Computed values

Calculations on a Sr_Zr center in monoclinic zirconium oxide (total spin moment of 1 μB in the +1 charge state and 0 μB in the 0 charge state) with DD-r2SCAN (remark: the same atoms are lower as another defect; the host also self-traps holes; from an extrapolated curve; such barriers missed their lab check, and real ones can be far lower) yield a classical hole capture barrier at charge 0 from the configuration coordinate diagram of 0.01 eV and a non-radiative hole-capture barrier by Marcus theory, starting from charge state 0 of 0.01 eV.

With DFT (r2SCAN), we obtain for zinc blende GaN doped with 16.7% Cr on the cation sites (stress-free, Ga40Cr8N48 SQS supercell, one configuration) (remark: the same calculation in HSE06 missed its lab check; a structure has almost no gap, so the k-mesh may be too coarse) a theoretical band gap Eg (counting any defect levels) of 0.1 eV.